DFT results

compound & symmetry & case & method & result \\
\hline
3C-silicon carbide & - & Ag on the Si site, 3C polytype, charge +1, spin 1, about C3v symmetry, nucleus: C with 4 Si at 1.89 Å, 2.92 Å from the atom with the most spin, mean of 3 alike & HSE06 & isotropic HFCC for ¹³C 4.63 MHz; ¹³C anisotropic hyperfine parameter b (A∥ = a + 2b) 1.76 MHz; local spin population from Voronoi analysis 0.030 electrons; s-orbital spin population in the atom's PAW sphere 0.002 electrons; integrated p spin density inside the atomic PAW sphere 0.018 electrons \\
C & Fd-3m & Be on C's site next to Si on C's site, charge -1, spin 1/2, about C3v symmetry, nucleus: C with 4 C at 1.53 to 1.55 Å, 4.95 Å from the atom with the most spin, mean of 3 alike & PBEsol on HSE06 geometries & isotropic HFCC for ¹³C 19.1 MHz; ¹³C anisotropic hyperfine parameter b (A∥ = a + 2b) 1.91 MHz; local spin population from Voronoi analysis 0.017 electrons \\